crystal; space group; case; functional; result
monoclinic gallia; -; ε_biax = -1.5% in the (010) plane; r2SCAN; "energy relative to the unstrained cell 5.646 meV/atom; mean in-plane stress, positive in tension -5.809 GPa"
Ba2Tl2O5; Ima2; ε_biax = -2.4% in the (001) plane; r2SCAN; "energy relative to the unstrained cell 9.655 meV/atom; mean in-plane stress, positive in tension -3.589 GPa"
2H-tungsten(IV) selenide; -; sheared by +4.5% between the [1-100] and [11-20] axes; SevenNet-l3i5+D3(BJ) (machine-learned potential); "energy relative to the unstrained cell 5.280 meV/atom; shear stress 1.876 GPa"
Mg4HgS2Se3; R3m; +3.6% shear strain between [11-20] and [0001]; BEEF-vdW; "energy relative to the unstrained cell 1.483 meV/atom; shear stress 0.521 GPa"
rock salt lead monoselenide; Fm-3m; sheared by +4.5% between the [110] and [001] axes; rVV10; "energy relative to the unstrained cell 3.204 meV/atom; shear stress 0.747 GPa"
α-stannous sulfide; -; ε_biax = +3% in the (001) plane; r2SCAN; "energy relative to the unstrained cell 4.797 meV/atom; mean in-plane stress, positive in tension 0.974 GPa"
cadmium(II) telluride; -; sheared by +4.5% between the [001] and [110] axes; LDA; "energy relative to the unstrained cell 4.361 meV/atom; shear stress 0.951 GPa"
wurtzite indium monophosphide; P63mc; ε_biax = -3% in the (10-10) plane; r2SCAN; "energy relative to the unstrained cell 19.63 meV/atom; mean in-plane stress, positive in tension -4.144 GPa"
AlB2P2As; I-4m2; ε_biax = -1% in the (001) plane; r2SCAN; "energy relative to the unstrained cell 2.504 meV/atom; mean in-plane stress, positive in tension -2.628 GPa"
MgZnS2; Pna21; +1% biaxial strain in the (001) plane, other dimensions held; r2SCAN; "energy relative to the unstrained cell 2.071 meV/atom; mean in-plane stress, positive in tension 1.535 GPa"
TaNb2Cr2Mo; Cmmm; ε_biax = -1.2% in the (010) plane; CHGNet 0.3.0 (machine-learned potential); "energy relative to the unstrained cell 3.965 meV/atom; mean in-plane stress, positive in tension -3.540 GPa"
KAlSbH; R3m; +2% (0001) biaxial strain, out-of-plane dimension fixed; r2SCAN; "energy relative to the unstrained cell 5.747 meV/atom; mean in-plane stress, positive in tension 1.684 GPa"
In2GaAl2N5; R3m; +2% strain along [1-100], no Poisson relaxation; PBEsol; "energy relative to the unstrained cell 4.408 meV/atom; uniaxial stress, positive in tension 5.543 GPa"
wurtzite magnesium selenide; -; +2% (0001) biaxial strain, out-of-plane dimension fixed; LDA; "energy relative to the unstrained cell 7.264 meV/atom; mean in-plane stress, positive in tension 2.133 GPa"
Ge5SiN8; F-43m; ε_biax = +0.75% in the (111) plane; PBEsol; "energy relative to the unstrained cell 2.075 meV/atom; mean in-plane stress, positive in tension 4.515 GPa"
C40 chromium disilicide; -; ε_biax = -1% in the (0001) plane; BLYP; "energy relative to the unstrained cell 2.581 meV/atom; mean in-plane stress, positive in tension -3.389 GPa"
Sr2OPo; P4/nmm; sheared by +3% between the [001] and [110] axes; PET-MAD-S 1.6 (machine-learned potential); "energy relative to the unstrained cell 0.912 meV/atom; shear stress 0.385 GPa"
ilmenite-type MgGeO3; R-3; -3% uniaxial strain along [0001], other dimensions held; AM05; "energy relative to the unstrained cell 8.846 meV/atom; uniaxial stress, positive in tension -9.225 GPa"
Li2CdSiSe2STe; Cm; ε_biax = +0.8% in the (001) plane; SevenNet-l3i5 (machine-learned potential); "energy relative to the unstrained cell 0.432 meV/atom; mean in-plane stress, positive in tension 0.340 GPa"
Rb2HgGeSe4; I-42m; ε_biax = -1% in the (100) plane; PET-OMat-S (machine-learned potential); "energy relative to the unstrained cell 0.901 meV/atom; mean in-plane stress, positive in tension -0.469 GPa"
zinc blende beryllium monosulfide; F-43m; +2% strain applied along the [110] axis; r2SCAN; "energy relative to the unstrained cell 2.946 meV/atom; uniaxial stress, positive in tension 3.303 GPa"
K2Ca2BiAs; P4mm; +0.75% biaxial strain in the (001) plane; LDA; "energy relative to the unstrained cell 0.401 meV/atom; mean in-plane stress, positive in tension 0.247 GPa"
BeZn3Te4; P-43m; ε_biax = +1.5% in the (111) plane; SevenNet-l3i5 (machine-learned potential); "energy relative to the unstrained cell 3.816 meV/atom; mean in-plane stress, positive in tension 1.423 GPa"
Cd4MgZnSe5Te; Cm; -3% (001) biaxial strain, out-of-plane dimension fixed; LDA; "energy relative to the unstrained cell 19.54 meV/atom; mean in-plane stress, positive in tension -4.065 GPa"
C49 hafnium digermanide; -; -1% strain applied along the [001] axis; MACE-MPA-0 (machine-learned potential); "energy relative to the unstrained cell 1.013 meV/atom; uniaxial stress, positive in tension -1.807 GPa"
CdZn2SSe2; Cm; +3% strain along [100], no Poisson relaxation; rev-vdW-DF2; "energy relative to the unstrained cell 7.847 meV/atom; uniaxial stress, positive in tension 2.946 GPa"
BaScGeF; P4/nmm; +2% (110) biaxial strain, out-of-plane dimension fixed; r2SCAN; "energy relative to the unstrained cell 6.095 meV/atom; mean in-plane stress, positive in tension 1.844 GPa"
Cd2SeTe; R3m; +2% strain along [0001], no Poisson relaxation; r2SCAN; "energy relative to the unstrained cell 2.465 meV/atom; uniaxial stress, positive in tension 1.448 GPa"
Ga2AlP3; I-4m2; ε_biax = +2% in the (001) plane; PBEsol; "energy relative to the unstrained cell 6.512 meV/atom; mean in-plane stress, positive in tension 2.542 GPa"
c-boron nitride; -; -2.4% strain applied along the [001] axis; optB88-vdW; "energy relative to the unstrained cell 8.028 meV/atom; uniaxial stress, positive in tension -17.38 GPa"
wurtzite gallium monophosphide; P63mc; ε_biax = +0.75% in the (10-10) plane; GFN1-xTB (tight binding); "energy relative to the unstrained cell 1.110 meV/atom; mean in-plane stress, positive in tension 1.048 GPa"
K2AgSbO4; I-4; -2% biaxial strain in the (001) plane; PBEsol; "energy relative to the unstrained cell 2.372 meV/atom; mean in-plane stress, positive in tension -0.877 GPa"